{"formula": "VSnSSe3", "sg": "Pm", "case": "sheet, 2 layers", "xc": "LDA", "net magnetization [Bohr magnetons per atom]": 0.14}
{"formula": "NaO3", "sg": "Imm2", "case": "(100) surface, 9.3 Å film", "xc": "HSE06", "remark": "doubtful: it includes the strain energy of another functional's geometry", "surface energy per unit area [J m⁻²]": 0.23}
{"formula": "MoGe2O6", "sg": "C2/c", "case": "(001) surface, 10.6 Å film", "xc": "HSE06", "net magnetization [Bohr magnetons per atom]": 0.11}
{"formula": "SnGe13", "sg": "Cm", "case": "neutral Ge-site vacancy (VGe) (site 8 of 13), simulation box of 42 atoms", "xc": "HSE06", "theoretical energy gap between occupied and unoccupied states [eV]": 0.000}
{"formula": "TaMoS2Se2", "case": "I dopant on a S site (IS) (next to 2 Mo and 1 Ta) in a sheet, substitution level 1/12", "xc": "r²SCAN+SOC", "remark": "doubtful: it includes the strain energy of another functional's geometry", "energy of substitution [eV]": 0.46}
{"formula": "PoSe", "sg": "P4/mmm", "xc": "WC", "compression modulus [GPa]": 56}
{"formula": "Be12W", "sg": "I4/mmm", "case": "neutral H at an interstitial site (H_{i}), simulation box of 52 atoms", "xc": "PBEsol", "DOS near EF (about ±0.4 eV) [states/eV per atom]": 0.162}
{"formula": "Mn3Sn2", "case": "film, in (10-11) orientation,, approximately 9 Å thick, with Si on the outermost Sn sites", "xc": "PBEsol", "remark": "doubtful", "mean nearest-neighbour (NN) spacing [Å]": 2.452, "thickness excluding van der Waals radii [Å]": 7.309, "distance from a substituted site to the nearest host atom in the film [Å]": 2.369}
{"formula": "CoAlSi", "sg": "F-43m", "case": "neutral Al on the Si site (AlSi), relative to the pure elements, supercell of 24 atoms", "xc": "HSE06", "remark": "doubtful: it includes the strain energy of another functional's geometry", "defect formation energy [eV]": 0.36}
{"formula": "rock-salt LuS", "xc": "PBEsol", "DOS near EF (about ±0.4 eV) [states/eV per atom]": 0.388}
{"formula": "MgMoN2", "sg": "P63/mmc", "case": "Ag substituting for Mo, 1 in 8", "xc": "optB88-vdW", "remark": "doubtful: the moment doesn't fit the electron count, so bands are partly filled on this k-mesh", "net μ_spin per cell [Bohr magnetons]": 1.748, "max. atomic spin moment ms [Bohr magnetons]": 0.260}
{"formula": "BaAg2Al2", "sg": "P4/nmm", "case": "neutral Al-on-Ag antisite (5-fold site), 30-atom cell", "xc": "PBEsol", "DOS near EF (about ±0.4 eV) [states/eV per atom]": 0.581}